- Cu₂TiS₃ (C2/m), (100) surface, terminated by Cu over S, from the bulk band edges: HSE06 electron affinity 4.2 eV
- GdLuO3 (Pnma), (110) surface, ending in Gd (out of GdO) over O, O (out of GdO), O, 2 Lu, O, GdO, O, O, GdO and O, from the bulk band edges: HSE06 electron affinity -1.0 eV